Computed values

Q: What does r2SCAN give for MgCu3Na2O6 (P-1)?
A: The formation enthalpy is -1.35 eV atom⁻¹.

Task: estimate the vdW-DF3-opt2 result for AlIrCa2P2 (Ibam).
Answer: net magnetic moment μ 0.00 μB/atom

Task: estimate the r2SCAN result for InPt2Sc (P63/mmc).
Answer: incompressibility 151 GPa

Q: What does r2SCAN give for Mg3VO4 (Cmmm)?
A: The theoretical min. direct gap is 2.10 eV.

Q: What does HSE06 give for CdNaO (P4/nmm)?
A: The theoretical bandgap energy is 1.39 eV.

Task: estimate the r2SCAN+U result for K2MnF5 (C2/m).
Answer: formation enthalpy -2.98 eV atom⁻¹

Q: What does r2SCAN+rVV10 give for CdTe2 (P-421m)?
A: The ρ_calc is 6.13 g/cm3, the energy above the lowest-energy combination of other phases is 64 meV atom⁻¹ and the atomisation energy per atom is 2.39 eV atom⁻¹.

Task: estimate the r2SCANh result for infinite-layer CuSrO2.
Answer: average volume per atom 13.1 Å³/atom

Task: estimate the r2SCAN result for RhK2CsF6 (F-43m).
Answer: ρ_calc 3.96 g/cm3, energy above the lowest-energy combination of other phases 21 meV atom⁻¹ and atomisation energy per atom 3.93 eV atom⁻¹

Task: estimate the r2SCAN result for Co4TaP3 (Imm2).
Answer: average volume per atom 12.0 Å³/atom

Q: What does HSE06 give for Cs2PdI4 (I4/mmm)?
A: The theoretical min. direct gap is 2.33 eV.

Q: What does r2SCAN give for Rh3MgB (Pm-3m)?
A: The average volume per atom is 13.5 Å³/atom.

Q: What does r2SCAN+rVV10 give for HfGa2S4 (P63/mmc)?
A: The ρ_calc is 4.83 g/cm3, the energy above the lowest-energy combination of other phases is 1 meV atom⁻¹ and the atomisation energy per atom is 4.79 eV atom⁻¹.

Measurements on AlMnF5 (Ama2) find a density of 3.52 g/cm³ (pycnometry).
Q: What does PBE give for AlMnF5 (Cmcm)?
A: The ρ_calc is 3.33 g/cm3, the energy above the lowest-energy combination of other phases is 11 meV atom⁻¹ and the atomisation energy per atom is 4.88 eV atom⁻¹.

Q: What does r2SCAN+rVV10 give for Tl2CdTiTe4 (I-42m)?
A: The theoretical min. direct gap is 1.44 eV.

Q: What does PET-OMat corrected by r2SCAN give for Be14Ni3Sc2 (R-3m)?
A: The melting enthalpy normalized to the cold crystal's volume is 2.90 kJ/cm³.

Task: estimate the a test of r2SCAN+U's magnetic order (no splitting calculated) result for VCrNiO5 (C2/c).
Answer: HSE06 mean altermagnetic band splitting 0.000 eV

Q: What does r2SCAN give for Ni2CuO3 (C2/m)?
A: The largest local moment is 1.57 μ_B, the saturation magnetization is 0.00 T and the E(lowest non-FM order) − E(FM) is -55 meV per magnetic atom.

Q: What does r2SCANh give for NbSc2NaO6 (R3)?
A: The theoretical bandgap energy is 5.41 eV.

As measured, Cs2O (R-3m) has a formation enthalpy of -82.7 kcal/mol, or -1.2 eV/atom (298 K).
Q: What does r2SCAN give for Cs2O (Pnnm)?
A: The formation enthalpy is -1.06 eV atom⁻¹.

Q: What does the learned potential PET-MAD, at its own relaxed structure and not DFT's give for Y3NCl6 (P-1)?
A: The volume V after geometry optimisation with a machine-learned force field is 24.37 Å³/atom, the MLIP formation energy (MLIP-relaxed structures) is -2.513 eV atom⁻¹ and the ML-potential decomposition energy (negative if stable, all structures relaxed with the same potential) is 23 meV atom⁻¹.

Experimentally, MnS (F-43m) has a Curie-Weiss temperature of -982 K (β).
Task: estimate the r2SCAN+rVV10 fit to orders result for β-MnS (F-43m).
Answer: magnon bandwidth from energy mapping 69 meV and paramagnetic Curie temperature θp by total-energy mapping of magnetic orders -1455 K

Task: estimate the PBE0 result for BaLiCl3 (R-3c).
Answer: average volume per atom 24.0 Å³/atom

Task: estimate the PBE result for FeVB (P-62m).
Answer: incompressibility 273 GPa